First-principles data

We ran rev-vdW-DF2//r2SCAN+rVV10 on the reaction [C4H9O3P]H* + MoCl5 → [C4H9O3P]MoCl4* + HCl at a full inhibitor layer of butylphosphonic acid (bound by BuPO3H2 + OH* → PC4H10O3* + H2O; 0.7 per nm²) on methylated amorphous SiO₂ with 2.8 × 10¹⁴ Si-CH₃/cm² and 1.4 × 10¹⁴ OH/cm² (SiOCH model) (1.45 nm² cell) (remark: not checked against measurements; one patch of a glass that a learned potential made; the slab may have a lower form) and found that its transition-state level, with the zero of energy at the separated reactants is -0.48 eV and its activation energy Ea referenced to the adsorbed state is 0.83 eV. When the reaction MoCl5 → MoCl4* + Cl* at a full inhibitor layer of acetic acid (bound by AcOH → C2H3O2* + ½ H2; 7.4 per nm²) on bare W(110) (1.48 nm² cell) is calculated with optB88-vdW//r2SCAN+rVV10 (remark: not checked against measurements; from a constrained structure, not a true saddle; the inhibitors move aside, over an unknown barrier), the transition-state level, with the zero of energy at the separated reactants is 2.60 eV and the ΔETS = ETS(with inhibitor) − ETS(without inhibitor), best site on each surface is 8.60 eV. When the reaction HfCl4 → HfCl3* + Cl* at a full inhibitor layer of hexanethiol (bound by HexSH + OH* → C6H13S* + H2O; 4.2 per nm²), less one molecule per cell, on non-crystalline HfO₂ with 6.7 surface OH groups per square nanometer (1.19 nm² cell) is calculated with rev-vdW-DF2//r2SCAN+rVV10 (remark: not checked against measurements; an unconfirmed saddle; one patch of a glass that a learned potential made), the transition-state level, with the zero of energy at the separated reactants is -0.55 eV, the activation energy Ea referenced to the adsorbed state is 0.94 eV and the ΔETS = ETS(with inhibitor) − ETS(without inhibitor), best site on each surface is 1.22 eV. When the reaction P-O + NH3 → P-NH2 + H-O of one molecule with one P-O bond in borophosphosilicate glass with a 3:2:14 molar ratio of boron to phosphorus to silicon (model composition Si₂₈B₆P₄O₇₅) (at one 1.56 Å bond picked as typical, with the attacked P bonded to 4 O, and the leaving O to 1 P and 1 Si at an angle of 151° to the bond) is calculated with r2SCAN+rVV10 (remark: barely checked against measurements; the glass is a bond-switching model; probably about 0.2 eV too low, to judge by coupled cluster on molecules; the highest of 2 saddles; the H passes by way of another atom; a higher saddle may lie on the way), the transition-state energy relative to the gas-phase molecule and pristine glass is 1.53 eV and the Ea (from the molecule's lowest state next to the bond) is 1.89 eV. When the reaction Hf(NO3)4 → HfN4O12* (with its ring open) at a full inhibitor layer of butanethiol (bound by BuSH → C4H9S* + ½ H2; 6.1 per nm²) on bare (111) face of copper (1.48 nm² cell) is calculated with r2SCAN+rVV10 (remark: not checked against measurements; a higher saddle may lie on the way; a surface atom is drawn up, over an unknown barrier; an unconfirmed saddle), the transition-state level, with the zero of energy at the separated reactants is 2.14 eV and the activation energy Ea referenced to the adsorbed state is 2.80 eV. When the reaction [C2H3O2]* + Ru(tmm)(CO)3 → [C2H3O2]Ru(tmm)(CO)2* + CO (Ru(tmm)(CO)3 = tricarbonyl(trimethylenemethane)ruthenium) at a full inhibitor layer of acetic acid (bound by AcOH + OH* → C2H3O2* + H2O; 5.4 per nm²), less one molecule per cell, on amorphous Al2O3 with 7.2 OH per nm² (1.11 nm² cell) is calculated with optB88-vdW//r2SCAN+rVV10 (remark: not checked against measurements; an unconfirmed saddle; one patch of a glass that a learned potential made; the reference layer relaxed to a lower form; the slab has a lower form), the transition-state level, with the zero of energy at the separated reactants is 1.14 eV and the activation energy Ea referenced to the adsorbed state is 1.91 eV. We ran optB88-vdW//r2SCAN+rVV10 on the reaction HfCl4 → HfCl3* + Cl* at a full inhibitor layer of trimethylamine (bound by NMe3 → C3H8N* + ½ H2; 3.2 per nm²), less one molecule per cell, on bare Ru(0001) (1.57 nm² cell) (remark: not checked against measurements) and found that its transition-state level, with the zero of energy at the separated reactants is -1.58 eV, its activation energy Ea referenced to the adsorbed state is 0.42 eV, its ΔETS = ETS(with inhibitor) − ETS(without inhibitor), best site on each surface is 0.66 eV and its ΔE, separated reactants → adsorbed products is -1.84 eV. We ran optB88-vdW//r2SCAN+rVV10 on the reaction Mo(C6H6)2 → C12H11Mo* + H* (by C-H scission) on clean (001) surface of C54-TiSi₂ (1.57 nm² cell) (remark: r2SCAN+rVV10 missed its lab check on barriers; a structure isn't fully relaxed; the saddle may be that of another motion; the slab has a lower form) and found that its transition-state level, with the zero of energy at the separated reactants is 0.47 eV.